Q: What does PBEsol give for InTe-II (+1.2% [111] uniaxial strain)?
A: The electronic density of states near the Fermi level (within about 0.2 eV) is 0.455 states/eV per atom, the mean Fermi velocity ⟨v_F⟩ is 10.23 10⁵ m/s, the E_strain is 0.456 meV/atom and the axial stress under uniaxial loading (tensile positive) is 0.496 GPa.

Q: What does LAK give for tetragonal AgMoNi2 in No. 123 (in the MoNi2Zn lattice)?
A: The electronic density of states near the Fermi level (within about 0.2 eV) is 0.592 states/eV per atom and the mean Fermi velocity ⟨v_F⟩ is 4.764 10⁵ m/s.

Task: estimate the HSE06 result for monoclinic B3CFeMn3 in No. 6 (remark: doubtful: it relaxed to a cell whose proportions differ from the given one's by over 8%).
Answer: electronic density of states near the Fermi level (within about 0.2 eV) 0.214 states/eV per atom, DOS spin polarization near E_F -4.28 % and highest spin magnetic moment among all atomic sites 3.435 Bohr magnetons

Task: estimate the rev-vdW-DF2 result for 1T''-Te2V.
Answer: electronic density of states near the Fermi level (within about 0.2 eV) 0.574 states/eV per atom

Task: estimate the MS2 result for trigonal Li7Pt2 in No. 162.
Answer: electronic density of states near the Fermi level (within about 0.2 eV) 0.462 states/eV per atom

Task: estimate the LDA result for hexagonal AsC2PbV4 in No. 187.
Answer: electronic density of states near the Fermi level (within about 0.2 eV) 0.718 states/eV per atom

Task: estimate the r²SCAN result for Zr4TiN5 in C2/m.
Answer: electronic density of states near the Fermi level (within about 0.2 eV) 0.372 states/eV per atom

Task: estimate the HSEsol result for hexagonal CuPd5 in No. 189.
Answer: electronic density of states near the Fermi level (within about 0.2 eV) 1.222 states/eV per atom

Q: What does LDA give for monoclinic NbW6 in No. 12?
A: The electronic density of states near the Fermi level (within about 0.2 eV) is 0.392 states/eV per atom.

Task: estimate the r²SCAN result for trigonal PSbZn in No. 156.
Answer: electronic density of states near the Fermi level (within about 0.2 eV) 0.341 states/eV per atom and mean Fermi velocity ⟨v_F⟩ 9.113 10⁵ m/s

Task: estimate the AM05 result for Nb8Ni in I4/mmm.
Answer: electronic density of states near the Fermi level (within about 0.2 eV) 1.001 states/eV per atom

Task: estimate the PBEsol result for Mn2Nb2Cr3Ru in Pmmm (remark: doubtful).
Answer: electronic density of states near the Fermi level (within about 0.2 eV) 0.684 states/eV per atom, DOS spin polarization near E_F 47.44 %, G_Hill 100.9 GPa, Young's modulus E in the Hill approximation 257.4 GPa, highest spin magnetic moment among all atomic sites 2.909 Bohr magnetons and Poisson's ratio (Voigt–Reuss–Hill average) 0.275

Q: What does rMS-RPBEl give for monoclinic In3Ir4Sn3 in No. 10?
A: The electronic density of states near the Fermi level (within about 0.2 eV) is 0.376 states/eV per atom.

Task: estimate the r²SCAN result for Fe2Pt3Ni2 in Cm.
Answer: electronic density of states near the Fermi level (within about 0.2 eV) 0.765 states/eV per atom, DOS spin polarization near E_F -58.08 % and highest spin magnetic moment among all atomic sites 3.240 Bohr magnetons

Task: estimate the HISS result for hexagonal Bi2Mn6Ni in No. 189.
Answer: electronic density of states near the Fermi level (within about 0.2 eV) 0.149 states/eV per atom and highest spin magnetic moment among all atomic sites 4.605 Bohr magnetons

Task: estimate the r²SCAN result for tetragonal ordered Zr0.5Ti0.5SnSe in No. 99 (under 3 GPa).
Answer: electronic density of states near the Fermi level (within about 0.2 eV) 0.359 states/eV per atom